Computed values

DFT (r2SCAN) gives O on P's site at the In core of the perfect 60° dislocation in InP (F-43m) (Burgers vector 1/2⟨110⟩, line along ⟨110⟩, glide plane (111), core structure: glide set, with a 5/7 ring and a single period, one defect per 16.7 Å of line) a nearest-neighbor distance of O at the dislocation core, charge state +1 of 2.28 Å, a q_Löwdin(O) at the dislocation core, defect charge q = +1 of -0.72 e, a distance r from the core center, most stable site, charge state +1 of 3.6 Å and an excess Voronoi cell volume in the defect-free core at its preferred segregation site (charge state +1) of -4.7 %.
DFT (r2SCAN) gives O replacing Si at the 90° Lomer dislocation in cubic Si (Fd$\bar{3}$m) (Burgers vector 1/2⟨110⟩, line along ⟨110⟩, glide plane (001), core structure: 5/7 ring, one defect per 15.4 Å of line) (remark: the crystal between the cell's cores is strongly sheared) a nearest-neighbor distance of O at the dislocation core, charge state 0 of 1.69 Å, a q_Löwdin(O) at the dislocation core, defect charge q = 0 of -0.78 e, a distance r from the core center, most stable site, charge state 0 of 2.0 Å and an excess Voronoi cell volume in the defect-free core at its preferred segregation site (charge state 0) of -7.1 %.